## BiScO4 (P2/c), (101) surface
band alignment in G0W0 (on r2SCAN's bands) results
ionisation energy by G0W0 at the most stable face: 7.89 eV
electron affinity by G0W0: 5.15 eV

## Ba2PtAg (Amm2)
r2SCAN results
density: 7.41 g/cm³
energy above competing phases: 39 meV/atom
cohesive energy: 3.72 eV/atom
states at Fermi level: 0.59 per eV per atom

## GaP doped to 10^15.3 cm⁻³ with beryllium, grown at 600 °C in 10^−1 bar of hydrogen with the anion chemical potential a fraction 0.57 of the way from the anion-poor to the anion-rich limit, and subsequently annealed at 550 °C
HSE (33% exact exchange) defect and phase energies in mass action results
supersaturation: -0.896 eV

## Pt-In compound Pt2In5 (Cmcm), (010) facet
PBE results
surface energy: 0.40 J/m²

## alpha-NaNH2 (Fddd)
r2SCAN results
density: 1.44 g/cm³
energy above competing phases: -84 meV/atom
cohesive energy: 3.05 eV/atom
experimental value: density = 1.39 g/cm³ (298 K)

## Si: the Si(001) surface with 1 B, 2 P and 1 H added, structure 85eec0
Our DFT code (PBEsol) results
energy from the start: -0.85 eV

## InAlF6 (indium aluminum fluoride) (R-3)
r2SCAN results
mean surface energy of the equilibrium shape: 0.94 J/m²
share of the equilibrium shape on its main form of face: 33 %
flatness of the equilibrium shape: 1
elongation of the equilibrium shape: 1.04
sphericity of the equilibrium shape: 0.95
formation energy of a 5 nm particle: -3.244 eV per atom

## PbSbF9 (R-3)
HSE06 results
calculated band gap: 3.60 eV

## Mg-Pt-Ga compound MgPtGa (Pnma)
r2SCAN results
density: 9.53 g/cm³
energy above competing phases: -27 meV/atom
cohesive energy: 4.19 eV/atom
states at Fermi level: 0.31 per eV per atom

## SrNdGaO4 (strontium neodymium gallium oxide) (I4mm)
r2SCAN results
bulk modulus: 160 GPa

## BAs, doped with 10^18.5 cm⁻³ Be, grown at 900 °C with anion share 0.25 and 10^−3 bar of hydrogen, annealed at 575 °C
VASP (PBEsol with hybrid band edges) results
remark: in holes, at the solubility limit
log10 of the doping limit per cm³: 19.22

## tantalum-doped WS2 with a dopant concentration of 10^20.6 cm⁻³, grown at 800 °C and anion share 1
VASP (PBEsol with hybrid band edges) results
log10 of the holes per cm³: 20.60
supersaturation: 0.440 eV

## RbLuMo2O8 (rubidium lutetium molybdenum oxide) (P-3m1)
HSE06 results
calculated band gap: 5.56 eV

## TlMoO2(PO4) (Fddd)
G0W0 with spin-orbit coupling results
calculated band gap: 5.05 eV

## calculated GaSb structure
PBEsol results
energy above the binaries: 0.0 meV per atom

## Ca3Al2Si3O12 (Ia-3d), gap: HSE06, wavelength: 589, thickness: 500
r2SCAN+rVV10 with independent particles and HSE06's gap, where absorption reaches 1 per μm results
remark: 0.53 eV above the gap
photon energy at which absorption reaches 1 per μm: 7.66 eV